When an In atom (bonded to 5 O; to 6 O without the defect; 3.42 Å from the defect) at an O vacancy holding two H (charge 0; as two H on metals; the missing O was bonded to 1 In, 1 Ga and 2 Zn; nearest metals Zn at 1.9 Å, Ga at 1.9 Å, Zn at 2.2 Å, In at 2.8 Å and Ga at 3.4 Å) in amorphous In-Ga-Zn oxide (In:Ga:Zn = 3:1:2) is calculated with r2SCAN meta-GGA (remark: such values missed their lab check, which had only other elements; a learned potential made the glass), the ¹¹⁵In C_Q is 218 MHz and the asymmetry parameter η of the electric field gradient tensor is 0.56. We ran HSE06 on r²SCAN geometries on an In atom (bonded to 6 O at 2.05 to 2.39 Å) in amorphous indium gallium zinc oxide with an atomic ratio of In:Ga:Zn = 2:2:1 (undefected host, quenched structure no. 3) (remark: such values missed their lab check, which had only other elements; a learned potential made the glass) and found that its ¹¹⁵In C_Q is 231 MHz. We ran LAK on r²SCAN geometries on an In atom (neighbours O at 2.01, 2.10 and 2.15 Å; H at 1.78 Å; nearest metal Ga at 3.17 Å; 1.78 Å from the defect) at an O vacancy holding two H (charge 0; as two H on metals; the missing O was bonded to 3 In and 1 Zn; nearest metals In at 2.1 Å, In at 2.3 Å, Zn at 2.3 Å, In at 2.4 Å and Zn at 2.9 Å) in amorphous InGaZnO4 (remark: such values missed their lab check, which had only other elements; a learned potential made the glass; includes a lasting rearrangement of the glass) and found that its ¹¹⁵In C_Q is -315 MHz and its asymmetry parameter η of the electric field gradient tensor is 0.47. We ran LAK on r²SCAN geometries on an In atom (bonded to 6 O; 3.21 Å from the defect) at interstitial H (charge +1; as a hydroxyl; nearest metals In at 2.5 Å, In at 2.5 Å, In at 2.7 Å, In at 2.8 Å and In at 2.9 Å) in amorphous In2O3 (remark: such values missed their lab check, which had only other elements; a learned potential made the glass; the sign means little, as η is near 1) and found that its ¹¹⁵In C_Q is -118 MHz. When an In atom (bonded to 5 O; 2.70 Å from the defect) at an O vacancy (charge +2; the missing O was bonded to 2 In and 2 Zn; nearest metals Zn at 1.8 Å, Zn at 2.1 Å, In at 2.3 Å, In at 2.7 Å and Ga at 3.3 Å) in amorphous indium gallium zinc oxide with an atomic ratio of In:Ga:Zn = 2:1:1 is calculated with HSE06 on r²SCAN geometries (remark: such values missed their lab check, which had only other elements; a learned potential made the glass; includes a lasting rearrangement of the glass), the ¹¹⁵In C_Q is -205 MHz. We ran HSE06 on r²SCAN geometries on an In atom (bonded to 6 O; 3.73 Å from the defect) at an O vacancy holding one H (charge -1; as H on metal; the missing O was bonded to 2 In and 1 Zn; nearest metals In at 1.6 Å, In at 1.8 Å, Zn at 2.3 Å, In at 3.2 Å and In at 3.3 Å) in amorphous In-Zn mixed oxide with a molar In-to-Zn ratio of 1:1 (remark: such values missed their lab check, which had only other elements; a learned potential made the glass; the structure isn't a minimum in HSE06; it may ionize in a larger cell; metals trap two of the electrons, and in HSE06 such forms are almost never as stable as charge +1) and found that its ¹¹⁵In C_Q is 249 MHz. We ran r2SCAN meta-GGA on an In atom (bonded to 5 O; 2.60 Å from the defect) at interstitial H (charge +1; as a hydroxyl; nearest metals In at 2.6 Å, In at 2.6 Å, In at 2.7 Å, In at 3.2 Å and In at 3.5 Å) in amorphous indium gallium zinc oxide with an atomic ratio of In:Ga:Zn = 4:1:1 (remark: such values missed their lab check, which had only other elements; a learned potential made the glass; the structure isn't a minimum in HSE06) and found that its ¹¹⁵In C_Q is -252 MHz and its asymmetry parameter η of the electric field gradient tensor is 0.52. We ran LAK on r²SCAN geometries on an In atom (bonded to 6 O; 3.86 Å from the defect) at interstitial H (charge -1; as H on metal; nearest metals Ga at 1.6 Å, Ga at 2.5 Å, Ga at 2.5 Å, In at 2.9 Å and Ga at 3.2 Å) in amorphous In-Ga oxide (In:Ga = 1:1) (remark: such values missed their lab check, which had only other elements; a learned potential made the glass; usually not the lowest form at this charge) and found that its ¹¹⁵In C_Q is -174 MHz. We ran HSE06 on r²SCAN geometries on an In atom (bonded to 5 O; 2.62 Å from the defect) at interstitial H (charge +1; as a hydroxyl; nearest metals In at 2.6 Å, In at 2.6 Å, In at 3.0 Å, In at 3.1 Å and In at 3.2 Å) in amorphous indium gallium zinc oxide with an atomic ratio of In:Ga:Zn = 10:1:1 (remark: such values missed their lab check, which had only other elements; a learned potential made the glass; includes a lasting rearrangement of the glass) and found that its ¹¹⁵In C_Q is 213 MHz. We ran LAK on r²SCAN geometries on an In atom (neighbours O at 2.05, 2.13, 2.14 and 2.34 Å; H at 1.77 Å; nearest metal Ga at 3.16 Å; 1.77 Å from the defect) at an O vacancy holding two H (charge 0; as two H on metals; the missing O was bonded to 3 In; nearest metals In at 2.0 Å, In at 2.2 Å, In at 2.3 Å, Ga at 3.0 Å and Zn at 3.1 Å) in amorphous indium gallium zinc oxide with an atomic ratio of In:Ga:Zn = 4:2:3 (remark: such values missed their lab check, which had only other elements; a learned potential made the glass) and found that its ¹¹⁵In C_Q is -147 MHz and its asymmetry parameter η of the electric field gradient tensor is 0.44.